{"compound": "non-crystalline In–Ga–Zn oxide with [In]:[Ga]:[Zn] = 3:1:2", "system": "Zn atom (bonded to 4 O; 3.46 Å from the defect) at an O vacancy holding one H (charge +1; as H on metal; the missing O was bonded to 2 In and 2 Zn; nearest metals Zn at 1.9 Å, In at 2.1 Å, In at 2.9 Å, Zn at 3.1 Å and Ga at 3.1 Å)", "method": "r²SCAN", "remark": "such values missed their lab check; a learned potential made the glass", "C_Q (e²qQ/h) of ⁶⁷Zn [MHz]": -10.6, "η_Q": 0.54}
{"compound": "a-GaZnO (Ga:Zn = 1:2)", "system": "Zn atom (bonded to 4 O at 1.95 to 2.15 Å), quenched structure 1, no defects", "method": "r²SCAN", "remark": "such values missed their lab check; a learned potential made the glass", "C_Q (e²qQ/h) of ⁶⁷Zn [MHz]": 23.4, "η_Q": 0.47}
{"compound": "a-InZnO (In:Zn = 1:5)", "system": "Zn atom (bonded to 4 O at 1.93 to 2.06 Å), quenched structure 1, no defects", "method": "r2SCAN with semicore states", "remark": "such values missed their lab check; a learned potential made the glass", "C_Q (e²qQ/h) of ⁶⁷Zn [MHz]": 7.8}
{"compound": "non-crystalline InGaZnO4", "system": "Zn atom (bonded to 4 O; to 5 O without the defect; 2.56 Å from the defect) at an O vacancy holding one H (charge -1; as H on metal; the missing O was bonded to 1 In and 3 Zn; nearest metals Zn at 1.7 Å, Zn at 1.9 Å, Zn at 2.6 Å, In at 3.1 Å and Ga at 3.3 Å)", "method": "LAK on r2SCAN geometries", "remark": "such values missed their lab check; a learned potential made the glass; metals trap two of the electrons, and in HSE06 such forms are almost never as stable as charge +1; the sign means little, as η is near 1", "C_Q (e²qQ/h) of ⁶⁷Zn [MHz]": -23.8}
{"compound": "non-crystalline In–Ga–Zn oxide with [In]:[Ga]:[Zn] = 4:2:3", "system": "Zn atom (bonded to 3 O and 1 H; to 4 O without the defect; 2.13 Å from the defect) at an O vacancy holding one H (charge -1; as H on metal; the missing O was bonded to 1 In, 1 Ga and 1 Zn; nearest metals Zn at 1.8 Å, In at 1.8 Å, In at 2.8 Å, In at 2.9 Å and Ga at 3.1 Å)", "method": "HSE06 on r2SCAN geometries", "remark": "such values missed their lab check; a learned potential made the glass; metals trap two of the electrons, and in HSE06 such forms are almost never as stable as charge +1", "C_Q (e²qQ/h) of ⁶⁷Zn [MHz]": -48.7}
{"compound": "a-InZnO (In:Zn = 1:3)", "system": "Zn atom (bonded to 5 O; to 3 O without the defect; 3.73 Å from the defect) at an O vacancy holding one H (charge -1; as H on metal; the missing O was bonded to 1 In and 3 Zn; nearest metals Zn at 1.9 Å, Zn at 2.0 Å, Zn at 2.1 Å, In at 2.1 Å and Zn at 3.0 Å)", "method": "r²SCAN", "remark": "such values missed their lab check; a learned potential made the glass; it may ionize in a larger cell; metals trap two of the electrons, and in HSE06 such forms are almost never as stable as charge +1", "C_Q (e²qQ/h) of ⁶⁷Zn [MHz]": 16.2, "η_Q": 0.46}
{"compound": "non-crystalline In–Ga–Zn oxide with [In]:[Ga]:[Zn] = 1:3:2", "system": "Zn atom (bonded to 4 O at 1.92 to 2.03 Å), quenched structure 5, no defects", "method": "HSE06 on r2SCAN geometries", "remark": "such values missed their lab check; a learned potential made the glass", "C_Q (e²qQ/h) of ⁶⁷Zn [MHz]": 15.6}
{"compound": "a-InZnO (In:Zn = 1:1)", "system": "Zn atom (bonded to 4 O at 1.91 to 2.06 Å), quenched structure 3, no defects", "method": "HSE06 on r2SCAN geometries", "remark": "such values missed their lab check; a learned potential made the glass", "C_Q (e²qQ/h) of ⁶⁷Zn [MHz]": -18.3}